* monoclinic Li₈HgCd₃Cl₁₆ in P2/m, No. 10: G0W0@r²SCAN calculated band gap by G0W0 5.43 eV
* monoclinic ScInP₂S₆ in P2₁, No. 4: HSE06+D3 calculated least direct gap 1.69 eV, density 3.30 g/cm³
* tetragonal La₂RuTl in P4/mmm, No. 123, (102) slab: r²SCAN+rVV10 work function 3.0 eV
* MgZn3Se3Te on In2PAs at −0.3% strain, cation first, with As–Zn pairs: HSE06 with PBE spin-orbit shift and PBE potential alignment (remark: positive if it keeps its carrier in the second material) conduction band offset 0.312 eV
* CsLiO in R-3m: HSE06+D3 formation energy -1.4 eV per atom
* FeCo2Si6 in Immm: r2SCAN (remark: the magnetic order is undecided) magnetic moment 0.0 μB per atom
* orthorhombic PoOBr₂ in Cmcm, No. 63: r²SCAN+rVV10 density 6.03 g/cm³, cohesive energy 2.75 eV/atom
* rhombohedral Y₃CNF₂ in R3m, No. 160: r2SCAN magnetic moment 0.0 μB per atom
* LiPt in Pm-3m, (310) surface: PBE work function 3.6 eV
* rhombohedral Pr₅Fe₂B₆ in R3̄m, No. 166: r2SCAN formation energy -0.3 eV per atom
* tetragonal KAg₂Si₂ in I4/mmm, No. 139, (100) slab: PBE work function 3.7 eV
* In2PSb on InSb at +0.1% strain, cation first: PBEsol size of the barrier's strain 5.28 %
* orthorhombic ZrSn₂ in Fddd, No. 70, interstitial H: r2SCAN binding energy of one added H atom -0.34 eV, volume that one added H atom takes up 3.9 Å³, change of the cell's net moment with one H atom added 0.00 μB
* orthorhombic Y₂O₂S (yttrium oxysulfide) in Amm2, No. 38: r2SCAN density 4.54 g/cm³, energy above competing phases 98 meV/atom, cohesive energy 6.79 eV/atom; vs experimental value: Y2O2S (hexagonal, P-3m1): density = 4.9 g/cm³
* cubic BaAcTl₂ in Fm3̄m, No. 225: r²SCAN+rVV10 volume 36 Å³ per atom
* monoclinic Cu₃TaTeSe₂S in Cm, No. 8, (010) slab: HSE06, with the vacuum from r²SCAN+rVV10 ionisation energy by HSE06 4.96 eV, electron affinity by HSE06 at the most stable face 2.81 eV
* ScRhSb in F-43m: r2SCAN density 7.21 g/cm³, energy above competing phases -99 meV/atom, cohesive energy 5.05 eV/atom, states at Fermi level 0.86 per eV per atom
* trigonal TiTeSe in P3m1, No. 156: optB86b-vdW density 5.70 g/cm³, energy above competing phases 11 meV/atom, states at Fermi level 0.46 per eV per atom; vs experimental value: TiTeSe (CdI2 type, P-3m1): density = 5.79 g/cm³ (X-ray diffraction)
* Pt3Si in C2/m: r2SCAN calculated band gap 0.0 eV
* GaIn₃As₃P system at a strain level of −2 percent: golden rule with model ε(q) on k·p from HSE with spin-orbit coupling, exact exchange interpolated by composition log10 of the direct electron Auger coefficient Cn -29.71 cm⁶/s
* NV⁻ in 3C-SiC with back Sn at (−2, +1.5, −2)% strain: VASP (PBE) zero-field splitting D 1448 MHz, contact coupling a of ¹³C at C1 63.9 MHz, dipolar coupling b of ¹³C at C1 21.5 MHz
* cubic NiBe (nickel beryllide) in Pm3̄m, No. 221: PBE magnetic moment 0.0 μB per atom
* B2 PtAl in Pm3̄m, No. 221, (110) slab: PBE surface energy 1.0 J/m²
* IF5 in I4: vdW-DF-cx calculated least direct gap 4.95 eV
* SrNi3Zn2 in P6/mmm: r2SCAN magnetic moment 0.0 μB per atom
* cubic Ba₂OsH₆ in Fm3̄m, No. 225, interstitial H: r²SCAN, against HSE06's band edges defect's deepest level, from the nearer band edge 1.07 eV, interstitial hydrogen's donor level below the conduction-band bottom 1.07 eV, defect's acceptor level, above the valence-band top 2.03 eV
* rhombohedral InF₃ (indium fluoride) in R3̄c, No. 167: r²SCAN+rVV10 density 5.11 g/cm³, energy above competing phases 9 meV/atom, cohesive energy 4.16 eV/atom; vs experimental value: density = 4.39 g/cm³ (hexagonal, 298 K), cohesive energy = 4.31 eV per atom (heats of formation)
* BaCdOSe in P63mc: r²SCAN+rVV10 binding energy of a hydrogen-like acceptor 188.76 meV, orbital radius of a hydrogen-like acceptor 3.8 Å, binding energy of a hydrogen-like donor 32.79 meV, orbital radius of a hydrogen-like donor 20.5 Å, static permittivity that screens a point charge 10.7
* rhombohedral Ca₃La₈N₉H₂ in R3m, No. 160: r²SCAN+rVV10 largest atomic moment 0.09 μB, magnetisation 0.02 T, size of the spin polarisation at Fermi level 8 %
* monoclinic NaLiMg₂Cl₆ in C2/m, No. 12: HSE06 calculated least direct gap 7.09 eV
* tetragonal LuFe₂Si₂ in I4/mmm, No. 139: r2SCAN formation energy -0.6 eV per atom
* Cu₃Rh on Rh(111) with an applied strain of −1%: our DFT code (PBE) d-band centre -2.14 eV, lowest exchange energy with the second layer 0.25 eV, overpotential of oxygen reduction 1.47 V, overpotential of hydrogen evolution 0.36 V